First-principles data

We ran transition-state theory on optB88-vdW//r²SCAN+rVV10 on the reaction O-[C6H15Si]* + HfCl4 → O-HfCl3* + [C6H15Si]Cl at a full inhibitor layer of (tert-butyl)(dimethylamino)dimethylsilane (bound by SiMe2(tBu)(NMe2) + H* → SiC6H15* + C2H7N; 2.1 per nm²) on a-SiO₂ (4.1 OH/nm²) (1.45 nm² cell, gas at 10 Pa) (remark: not checked against measurements; one patch of a glass that a learned potential made; the slab has a lower form; with estimated vibrations) and found that its log10 of the net turnover frequency in s⁻¹ at 150 °C, neglecting competing reactions is -18.9, its log10 of the net turnover frequency in s⁻¹ at 250 °C, neglecting competing reactions is -15.5 and its log10 of the net turnover frequency in s⁻¹ at 350 °C, neglecting competing reactions is -13.1. We ran transition-state theory on rev-vdW-DF2//r²SCAN+rVV10 on the reaction [C6H5N]H* + Ru(EtCp)2 → [C6H5N]Ru(EtCp)* + EtCpH (Ru(EtCp)2 = bis(ethylcyclopentadienyl)ruthenium) at a full inhibitor layer of aniline (bound by aniline → C6H6N* + ½ H2; 2.7 per nm²) on clean W(110) surface (1.48 nm² cell, gas at 10 Pa) (remark: not checked against measurements; an upper limit; assumes that the by-product leaves freely; the final products' energy is unknown; with estimated vibrations) and found that its log10 of the net turnover frequency in s⁻¹ at 150 °C, neglecting competing reactions is -28.8, its log10 of the net turnover frequency in s⁻¹ at 250 °C, neglecting competing reactions is -23.7 and its log10 of the net turnover frequency in s⁻¹ at 350 °C, neglecting competing reactions is -20.1. We ran transition-state theory on r²SCAN+rVV10 on the reaction [CH3O]* + Mo(CO)6 → [CH3O]Mo(CO)5* + CO at a full inhibitor layer of trimethoxy(propyl)silane (bound by Si(nPr)(OMe)3 → SiC5H13O2* + CH3O*; 1.7 per nm²), less one molecule per cell, on bare TiN(100) (1.78 nm² cell, gas at 10 Pa) (remark: not checked against measurements; an upper limit; other bonds change too; with estimated vibrations) and found that its log10 of the net turnover frequency in s⁻¹ at 150 °C, neglecting competing reactions is 4.2, its log10 of the net turnover frequency in s⁻¹ at 250 °C, neglecting competing reactions is 4.2 and its log10 of the net turnover frequency in s⁻¹ at 350 °C, neglecting competing reactions is 4.1. We ran transition-state theory on optB88-vdW//r²SCAN+rVV10 on the reaction [C2H5O]* + Ru(PhEt)(Et-chd) → [C2H5O]Ru(PhEt)* + Et-chd (Ru(PhEt)(Et-chd) = (1-ethyl-1,4-cyclohexadiene)(ethylbenzene)ruthenium) at a full inhibitor layer of ethanol (bound by EtOH → C2H5O* + ½ H2; 5.7 per nm²), less one molecule per cell, on clean Ru(0001) surface (1.57 nm² cell, gas at 10 Pa) (remark: not checked against measurements; a spectator ligand has slipped on or left its metal; from a constrained structure, not a true saddle; the true top may be higher; with estimated vibrations) and found that its log10 of the net turnover frequency in s⁻¹ at 350 °C, neglecting competing reactions is -19.3. When the reaction Ru(dmbd)(CO)2* + H2 → Ru(dmbd)(CO)(H2)* + CO on a-HfO₂ substrate with 6.7 OH per nm² after the Ru(DMBD)(CO)₃ precursor has reacted to give surface-bound Ru(DMBD)(CO)₂ and free CO (1.19 nm² cell, gas at 10 Pa) is calculated with transition-state theory on rev-vdW-DF2//r²SCAN+rVV10 (remark: not checked against measurements; one patch of a glass that a learned potential made; the ligand could probably leave far faster unaided; the precursor's own reaction is doubtful; with estimated vibrations), the log10 of the net turnover frequency in s⁻¹ at 150 °C, neglecting competing reactions is -16.9, the log10 of the net turnover frequency in s⁻¹ at 250 °C, neglecting competing reactions is -12.8, the log10 of the net turnover frequency in s⁻¹ at 350 °C, neglecting competing reactions is -10.0 and the log10 of the net turnover frequency in s⁻¹ at 450 °C, neglecting competing reactions is -8.0. We ran transition-state theory on optB88-vdW//r²SCAN+rVV10 on the reaction [C5H7O2]* + CoCp(CO)2 → [C5H7O2]Co(C5H5)(CO)* + CO (CoCp(CO)2 = dicarbonyl(cyclopentadienyl)cobalt) at a full inhibitor layer of acetylacetone (enol) (bound by Hacac → C5H7O2* + ½ H2; 2.7 per nm²) on bare Cu(111) (1.48 nm² cell, gas at 10 Pa) (remark: not checked against measurements; a higher saddle may lie on the way; no saddle was found; the products lie above the transition state; with estimated vibrations) and found that its log10 of the net turnover frequency in s⁻¹ at 150 °C, neglecting competing reactions is -17.5, its log10 of the net turnover frequency in s⁻¹ at 250 °C, neglecting competing reactions is -13.8 and its log10 of the net turnover frequency in s⁻¹ at 350 °C, neglecting competing reactions is -11.3.